First-principles data

[PBEsol+DMFT] MnIr5Ta2 (Amm2): largest long-lived d-shell local moment in the paramagnetic state = 2.795 μ_B, largest instantaneous d-shell magnetic moment = 3.152 μ_B
[HSEsol] GaTi4C2Se (P-6m2): volume per atom = 13.0 Å^3/atom
[PET-OMat-S (machine-learned potential)] Sn2Mg3S2Te3 (R3m): shear modulus (VRH average) = 18.49 GPa, VRH-averaged elastic modulus E = 49.07 GPa, elastic stiffness c11 = 69.30 GPa, elastic stiffness c12 = 39.52 GPa, elastic stiffness c13 = 32.51 GPa, elastic stiffness c33 = 78.29 GPa
[DFT-HSE06] Ba4Mg3Li (P4/mmm): enthalpy of formation = -0.05 eV/atom